Computed values

Calculations on a Ni dopant on a Hf site (NiHf) in monoclinic hafnium oxide (net charge: -2, number of unpaired electrons: 2) with r2SCAN + T-matrix (remark: not checked against measurements; the defect's scattering is probably a little low; a charged defect's resonance can depend on the cell's size; leaves out scattering by the defect's spin or reorientation; the host's anharmonic force constants fit less well than usual) yield a lowest phonon scattering resonance frequency (sharp or broad) from phase-shift analysis of 4.3 THz.

Calculations on interstitial Zn in wurtzite GaN [P63mc] (charge +2) with HSE06 (partly with r2SCAN force constants) + T-matrix (remark: not checked against measurements; the defect's scattering is probably a little low; a charged defect's resonance can depend on the cell's size) yield a lowest phonon scattering resonance frequency (sharp or broad) from phase-shift analysis of 3.2 THz.

With HSE06 (partly with r2SCAN force constants) + T-matrix, we obtain for a substitutional Li impurity (LiGe) in germanium (net charge: -1, number of unpaired electrons: 2) (remark: not checked against measurements; leaves out scattering by the defect's spin or reorientation; rough, as its electronic state depends on the k-points; rough, as an atom is too loosely held to be harmonic) a lowest phonon scattering resonance frequency (sharp or broad) from phase-shift analysis of 1.2 THz.

With r2SCAN + T-matrix, we obtain for a Cu dopant on a C site (CuC) in beta-silicon carbide (charge state 0, 3 unpaired spins) (remark: not checked against measurements; leaves out scattering by the defect's spin or reorientation) a lowest phonon scattering resonance frequency (sharp or broad) from phase-shift analysis of 4.2 THz.

With HSE06 (partly with r2SCAN force constants) + T-matrix, we obtain for an Al dopant on a Mg site (AlMg) in magnesium oxide (net charge +1 e) (remark: not checked against measurements; the defect's scattering is probably a little low; a charged defect's resonance can depend on the cell's size) a lowest phonon scattering resonance frequency (sharp or broad) from phase-shift analysis of 10 THz.

Calculations on a N dopant on an As site (NAs) in c-boron arsenide (defect charge -1, 1 unpaired spin, with off-site relaxation of N) with r2SCAN + T-matrix (remark: not checked against measurements; leaves out scattering by the defect's spin or reorientation) yield a lowest phonon scattering resonance frequency (sharp or broad) from phase-shift analysis of 6.9 THz.

Calculations on a W dopant on an Al site (WAl) in aluminum arsenide (net charge: +1, number of unpaired electrons: 2) with r2SCAN + T-matrix (remark: not checked against measurements; the defect's scattering is probably a little low; a charged defect's resonance can depend on the cell's size; leaves out scattering by the defect's spin or reorientation) yield a lowest phonon scattering resonance frequency (sharp or broad) from phase-shift analysis of 2.1 THz.

With PBEsol (partly with r2SCAN force constants) + T-matrix, we obtain for a substitutional Mg impurity (MgSi) in silicon (net charge -2 e) (remark: not checked against measurements) a lowest phonon scattering resonance frequency (sharp or broad) from phase-shift analysis of 2.4 THz.

With HSE06 (partly with r2SCAN force constants) + T-matrix, we obtain for a Sn dopant on an In site (SnIn) in rhombohedral indium gallium zinc oxide [R3m, no. 160] (ordered model, q = +1) (remark: not checked against measurements; the defect's scattering is probably a little low; a charged defect's resonance can depend on the cell's size; the real, disordered material conducts heat much less well) a lowest phonon scattering resonance frequency (sharp or broad) from phase-shift analysis of 3.2 THz.

With HSE06 (partly with r2SCAN force constants) + T-matrix, we obtain for Ni at an interstitial site (Ni$_\text{i}$) in aluminum nitride (q = +1, 1 unpaired spin) (remark: not checked against measurements; the defect's scattering is probably a little low; a charged defect's resonance can depend on the cell's size; leaves out scattering by the defect's spin or reorientation) a lowest phonon scattering resonance frequency (sharp or broad) from phase-shift analysis of 3.5 THz.

Calculations on a substitutional W impurity (WC) in diamond (carbon) (q = +1, 1 unpaired spin) with r2SCAN + T-matrix (remark: not checked against measurements; leaves out scattering by the defect's spin or reorientation; rough, as its electronic state depends on the k-points; the force constants are rough) yield a lowest phonon scattering resonance frequency (sharp or broad) from phase-shift analysis of 3.7 THz.

Calculations on a H dopant on a P site (HP) in zinc-blende aluminum phosphide [F-43m, no. 216] (net charge +2, off-centre H in the optimised geometry) with HSE06 (partly with r2SCAN force constants) + T-matrix (remark: not checked against measurements; the defect's scattering is probably a little low; a charged defect's resonance can depend on the cell's size) yield a lowest phonon scattering resonance frequency (sharp or broad) from phase-shift analysis of 6.8 THz.